Crystal & Symmetry & System & Theory & Result \\
\hline
Nd2MnO4 & I4/mmm & on the lattice of Nd2CuO4 & LDA+U & calculated band gap 0.0 eV \\
Pd3Co5 & Pm, no. 6 & - & MEAM (force field) & bulk modulus 237 GPa \\